tetragonal copper(I) tetrabromoaluminate (I-4) by DFT-PBEsol → shear modulus (Hill average) 6.97 GPa, Young's modulus (Hill average) 16.67 GPa, elastic constant C11 14.72 GPa, elastic constant C12 1.78 GPa, elastic constant C13 9.07 GPa
monoclinic Hf3Nb2N5 (hafnium niobium nitride) (C2/m) by PET-OMAD-S (machine-learned potential) → shear modulus (Hill average) 138.4 GPa, Young's modulus (Hill average) 351.1 GPa, Poisson's ratio (Hill average) 0.269, longitudinal speed of sound in a polycrystal 6.069 km/s, transverse speed of sound in a polycrystal 3.414 km/s, elastic Debye temperature 507.4 K
rhombohedral Zr6CSn (R-3) by SevenNet-0 (machine-learned potential) → shear modulus (Hill average) 16.25 GPa, Young's modulus (Hill average) 45.93 GPa, elastic constant C11 115.5 GPa, elastic constant C12 78.65 GPa, elastic constant C13 73.04 GPa, elastic constant C33 114.4 GPa
epsilon-indium monoselenide by rVV10 → shear modulus (Hill average) 13.90 GPa, Young's modulus (Hill average) 35.83 GPa, energy relative to the P63/mmc structure -2.09 meV/atom, Poisson's ratio (Hill average) 0.289
rhombohedral Pb3ZnSe2Te2 (R-3m) by GFN1-xTB (tight binding) → shear modulus (Hill average) 13.85 GPa, Young's modulus (Hill average) 39.08 GPa, elastic constant C11 84.74 GPa, elastic constant C12 64.49 GPa, elastic constant C13 64.49 GPa, elastic constant C33 108.3 GPa
trigonal Hg5ZnS2Te4 (P3m1) by SOGGA → shear modulus (Hill average) 14.75 GPa, Young's modulus (Hill average) 40.18 GPa, elastic constant C11 71.61 GPa, elastic constant C12 36.61 GPa, elastic constant C13 34.51 GPa, elastic constant C33 83.25 GPa
tetragonal thallium gallium telluride (I4/mcm) by DFT-r2SCAN → shear modulus (Hill average) 14.37 GPa, Young's modulus (Hill average) 36.23 GPa, elastic constant C11 37.33 GPa, elastic constant C12 17.59 GPa, elastic constant C13 13.82 GPa
rhombohedral Sc2BiS (scandium bismuth sulfide) (R-3m) by MACE-MPA-0 (machine-learned potential) → shear modulus (Hill average) 36.56 GPa, Young's modulus (Hill average) 94.52 GPa, elastic constant C11 110.8 GPa, elastic constant C12 43.02 GPa, elastic constant C13 65.31 GPa, elastic constant C33 123.5 GPa
orthorhombic Fe2CoB2 (iron cobalt boride) (Immm) by SevenNet-0 (machine-learned potential) → shear modulus (Hill average) 92.24 GPa, Young's modulus (Hill average) 248.4 GPa, Poisson's ratio (Hill average) 0.346, longitudinal speed of sound in a polycrystal 7.306 km/s, transverse speed of sound in a polycrystal 3.542 km/s, elastic Debye temperature 576.6 K
Pt4Cu3Ag2 (Imm2) by PET-OMat-S (machine-learned potential) → shear modulus (Hill average) 49.02 GPa, Young's modulus (Hill average) 133.7 GPa, Poisson's ratio (Hill average) 0.364, longitudinal speed of sound in a polycrystal 3.950 km/s, transverse speed of sound in a polycrystal 1.826 km/s, elastic Debye temperature 248.9 K
trigonal Al8P4As3Sb (P3m1) by MACE-MPA-0 (machine-learned potential) → shear modulus (Hill average) 35.12 GPa, Young's modulus (Hill average) 92.32 GPa, elastic constant C11 128.7 GPa, elastic constant C12 62.76 GPa, elastic constant C13 52.17 GPa, elastic constant C33 155.2 GPa
orthorhombic Cs2CaClI3 (Immm) by PET-OMat-S (machine-learned potential) → shear modulus (Hill average) 5.68 GPa, Young's modulus (Hill average) 14.74 GPa, Poisson's ratio (Hill average) 0.297, longitudinal speed of sound in a polycrystal 2.349 km/s, transverse speed of sound in a polycrystal 1.262 km/s, elastic Debye temperature 115.4 K
tetragonal La2CoPtC (lanthanum cobalt platinum carbide) (P4/mmm), cell parameters taken from La2CoAuC by DFT-HSE06 (remark: doubtful) → shear modulus (Hill average) 28.09 GPa, Young's modulus (Hill average) 72.45 GPa, elastic constant C11 163.2 GPa, elastic constant C12 57.79 GPa, elastic constant C13 22.33 GPa, elastic constant C33 60.43 GPa
monoclinic Hf3Ta2N5 (hafnium tantalum nitride) (C2/m) by PET-OMAD-S (machine-learned potential) → shear modulus (Hill average) 127.1 GPa, Young's modulus (Hill average) 328.1 GPa, Poisson's ratio (Hill average) 0.290, longitudinal speed of sound in a polycrystal 5.422 km/s, transverse speed of sound in a polycrystal 2.947 km/s, elastic Debye temperature 440.5 K
monoclinic CBr2OS (P21/c), cell parameters taken from CCl2OS by SevenNet-l3i5+D3(BJ) (machine-learned potential) (remark: doubtful: it relaxed to a cell whose proportions differ from the given one's by over 8%) → shear modulus (Hill average) 5.64 GPa, Young's modulus (Hill average) 14.55 GPa, Poisson's ratio (Hill average) 0.289
trigonal intermetallic AuPd2NiSn2 (P3m1) by PET-OMat-S (machine-learned potential) → shear modulus (Hill average) 19.73 GPa, Young's modulus (Hill average) 56.20 GPa, elastic constant C11 172.9 GPa, elastic constant C12 121.0 GPa, elastic constant C13 93.36 GPa, elastic constant C33 156.2 GPa
rhombohedral As2S2Se (R3m) by rev-vdW-DF2 → shear modulus (Hill average) 27.91 GPa, Young's modulus (Hill average) 68.72 GPa, elastic constant C11 121.9 GPa, elastic constant C12 31.79 GPa, elastic constant C13 21.30 GPa
triclinic C16H22Se8 (P-1) by rVV10 → shear modulus (Hill average) 2.85 GPa, Young's modulus (Hill average) 7.85 GPa, Poisson's ratio (Hill average) 0.375
rhombohedral SrLa2ZrO6 (strontium lanthanum zirconium oxide) (R-3) by SevenNet-l3i5 (machine-learned potential) → shear modulus (Hill average) 49.25 GPa, Young's modulus (Hill average) 125.3 GPa, elastic constant C11 188.1 GPa, elastic constant C12 83.94 GPa, elastic constant C13 40.57 GPa, elastic constant C33 139.4 GPa
tetragonal intermetallic MgPd5Al4 (P4/mmm) by SevenNet-0 (machine-learned potential) → shear modulus (Hill average) 28.48 GPa, Young's modulus (Hill average) 79.97 GPa, elastic constant C11 160.2 GPa, elastic constant C12 127.0 GPa, elastic constant C13 129.3 GPa, elastic constant C33 156.6 GPa
hexagonal intermetallic WNi7 (P-6m2) by MACE-MPA-0 (machine-learned potential) → shear modulus (Hill average) 88.00 GPa, Young's modulus (Hill average) 233.5 GPa, elastic constant C11 356.9 GPa, elastic constant C12 176.2 GPa, elastic constant C13 139.9 GPa, elastic constant C33 394.9 GPa
tetragonal TaSiNi12Ga2 (I4/mmm) by MACE-MPA-0 (machine-learned potential) → shear modulus (Hill average) 83.68 GPa, Young's modulus (Hill average) 219.1 GPa, elastic constant C11 330.9 GPa, elastic constant C12 91.34 GPa, elastic constant C13 157.4 GPa, elastic constant C33 249.3 GPa
tetragonal Sc4ZrN5 (scandium zirconium nitride) (I4/m) by PET-OMAD-S (machine-learned potential) → shear modulus (Hill average) 170.4 GPa, Young's modulus (Hill average) 398.8 GPa, elastic constant C11 432.8 GPa, elastic constant C12 87.07 GPa, elastic constant C13 83.00 GPa, elastic constant C33 443.4 GPa
hexagonal SnGe (tin germanide) (P63mc) by GFN1-xTB (tight binding) → shear modulus (Hill average) 23.97 GPa, Young's modulus (Hill average) 64.03 GPa, Poisson's ratio (Hill average) 0.336, Vickers hardness (empirical estimate) 3.619 GPa, longitudinal speed of sound in a polycrystal 4.152 km/s, transverse speed of sound in a polycrystal 2.065 km/s